initially clean Mo(110) with 3.6 F atoms added per nm², recoil ejection of Mo from the surface, kick along the outward normal to the Mo atom, which has 10 Mo-Mo and 1 Mo-F bonds to the surface and lies 1.43 Å below the highest atom, 0.84 nm² cell at 0 K, one trajectory after a recoil of 8.331 eV by r2SCAN molecular dynamics → gain in potential energy (at 137.81 fs) 6.86 eV, gain in potential energy (at 177.04 fs) 6.98 eV, gain in potential energy (at 229.35 fs) 7.28 eV
cubic perovskite STO, $\mathrm{Se_{O}}$ center by HSE06 hybrid DFT → distance from the Se atom to its nearest neighbour, O (charge +4) 1.79 Å, displacement of the Se atom from the lattice site (charge +4) 1.10 Å, distance from the Se atom to its nearest neighbour, O (charge +2) 1.84 Å, displacement of the Se atom from the lattice site (charge +2) 0.13 Å, distance from the Se atom to its nearest neighbour, Ti (charge 0) 2.32 Å, displacement of the Se atom from the lattice site (charge 0) 0.26 Å
Al monomer on Ir(110) by DFT (PBEsol) → distance to the nearest Ir atom (at its lowest site) 2.49 Å, height above the clean surface's outermost atom (at its lowest site) 1.21 Å, Bader charge (at its lowest site) 1.47 e, magnitude of its Hirshfeld spin moment (at its lowest site) 0.00 μB
V_Si close to the interface between nitrided SiO$_2$ and the polar faces of 4H-SiC, 3.8 Å into the 4H-SiC from interface 2, the C face, (000-1), of 4H-SiC against nitrided SiO2, at a site bonded to 4 C, Fermi level at the VBM of 4H-SiC, against Si by r2SCAN meta-GGA (remark: one site in one model; not checked against measurements) → formation energy (charge -1) 8.45 eV, formation energy (charge -2) 10.48 eV, formation energy (charge -3) 12.93 eV, formation energy (charge -4) 15.96 eV
V_O in amorphous Sn-Zn-O (Sn:Zn = 1:2 at. ratio), mean over 5 sites with 2 Sn + 2 Zn around the O site, Fermi level at the conduction band minimum, against ½O2 by HSE06 hybrid DFT (remark: a learned potential made the glass; not checked against measurements; some of its traps are shallow in r2SCAN, and may ionise in a larger cell) → formation energy (charge 0) 3.24 eV
cubic ordered ZnSe$_{0.25}$S$_{0.75}$ [P$\bar{4}$3m], $\mathrm{Mo_{Zn}}$ center, an ordered alloy by HSE06 hybrid DFT → emission width at 300 K (hole capture at charge 0) 0.33 eV
Ru at the coincidence interface of Rh(111) with bcc Ta(110), one solute atom per 0.75 nm², matched at 6:5 surface cells, rotated by 19.5°, Ta strained by -0.4% and -2.4% by r2SCAN meta-GGA (remark: not checked against measurements; an idealized interface, with no sites tried inside the Ta; the host has moments that may be an artifact; the conductor would break within itself first) → free-surface segregation energy from a substitutional site in bulk Rh (negative if bound) (solute on the Ta fracture surface) -0.27 eV
amorphous indium gallium zinc oxide with an atomic ratio of In:Ga:Zn = 1:1:4, 10 non-hydroxyl O atoms (those within 4 Å of the defect) at interstitial H (charge -1; as a hydroxyl; nearest metals Zn at 2.5 Å, In at 2.6 Å, Zn at 2.9 Å, In at 2.9 Å and Zn at 3.4 Å) by r2SCAN meta-GGA (remark: not checked against measurements; a learned potential made the glass; metals trap two of the electrons, and in HSE06 such forms are almost never as stable as charge +1; includes a lasting rearrangement of the glass; without the cell's charged background, about 0.2 eV higher per unit of positive charge) → mean initial-state O 1s binding-energy shift (relative to the same atoms without the defect) -0.09 eV
reaction Si$_3$H$_8$* → SiH$_3$SiH$_2$SiH$_2$* + H* on Si-terminated PtSi(011) (axes b < a < c) precovered with 15.8 Si per nm², 1.58 nm² cell by harmonic transition-state theory on optB88-vdW//rev-vdW-DF2 (remark: the same calculation in rev-vdW-DF2 missed its lab check on clean surfaces' barriers; the search may have missed a lower arrangement of the layer) → log10 of the forward rate constant in s⁻¹ (200 °C) 3.7, log10 of the forward rate constant in s⁻¹ (300 °C) 5.1, log10 of the forward rate constant in s⁻¹ (400 °C) 6.1, log10 of the reaction probability per collision from the gas (300 °C) -5.8
ferroelectric lithium tantalate, $\mathrm{In_{Ta}}$ center by DD-RSH-CAM → distance from the In atom to its nearest neighbour, O (charge +2) 2.02 Å, displacement of the In atom from the lattice site (charge +2) 0.30 Å
hexagonal boron nitride, $\mathrm{Si_{B}}$-$\mathrm{V_{N}}$, at the measured lattice, charge -1, spin 1/2, about C2 symmetry, nucleus: B with 3 N at 1.45 to 1.48 Å, 3.58 Å from the atom with the most spin by r2SCAN on HSE06 geometries → quadrupole coupling eQVzz/h of ¹¹B 3.59 MHz, net spin on the atom (in its Voronoi cell) 0.016 electrons
an O vacancy in amorphous In-Sn-Zn oxide (In:Sn:Zn = 3:1:2), mean over sites by r2SCAN + transition-state theory (remark: a learned potential made the glass; not checked against measurements; leaves out hops that are too fast for the theory, which lowers the mean) → log10 of the lowest-barrier hop's rate per second (charge +2, the vacancy moves, at 250 °C) 6.8, log10 of the lowest-barrier hop's rate per second (charge +2, the vacancy moves, at 400 °C) 8.2